Computed values

With ωB97M-V/SMD//B3LYP-D4, we obtain for HBr attack on a GaCl2(H2O)-SbH2 cluster representing GaSb with Ga–Sb bond rupture in aqueous medium (3 additional explicit water molecules, 1 M preassociated etchant, incoming ligand binds to the metal first) (remark: this method missed its lab check; the metal has fewer neighbors than in many solids, so may react far more easily than its film; the metal may hold too few waters; ωB97M-V's barriers on metals are below measured ones) a Gibbs free energy barrier at 25 °C (largest rise from the reactants or any preceding minimum) of 72.8 kJ mol⁻¹ and a log10(k_Eyring/s⁻¹) per bond at 25 °C with 1 mol/L pre-associated etchant of 0.0.
With PW6B95-D3(BJ)//ωB97X-D3(BJ), we obtain for the bimolecular gas-phase exchange GaF3 + Si2H6 → GaHF2 + SiH3SiH2F (remark: not checked against measurements) an enthalpy change from reactants to products at 298 K of -64.6 kJ mol⁻¹.
Calculations on the gas-phase reaction RhCl3 + H2 → RhHCl2 + HCl with ωB97M-V//PBE0-D3(BJ) (remark: not checked against measurements; unsure, as CCSD(T) disagrees; a ground state's spin is unsure) yield a reaction enthalpy change, ΔH_rxn (298 K) of -30.7 kJ mol⁻¹, a free energy change ΔG for the reaction at 298 K, 1 bar of -41 kJ mol⁻¹, a free energy change ΔG for the reaction at 500 K, 1 bar of -48 kJ mol⁻¹ and a free energy change ΔG for the reaction at 700 K, 1 bar of -55 kJ mol⁻¹.
With r2SCAN+rVV10, we obtain for one triplet O2 molecule in amorphous Al2SiO5 (at one cell's lowest site, centred 2.39 Å from the nearest atom of the undisturbed glass, closest contact O to O 2.55 Å, at rest) (remark: a learned potential made the glass; the search can miss sites where the gas takes an electron or reacts) a net AIM charge on the molecule of -0.09 e, a spin population on the molecule normalised to that of the free molecule of 0.97, a bond distance within the molecule of 1.226 Å, a greatest distance moved by any atom of the glass of 0.33 Å and a strain energy of the glass network of 0.17 eV.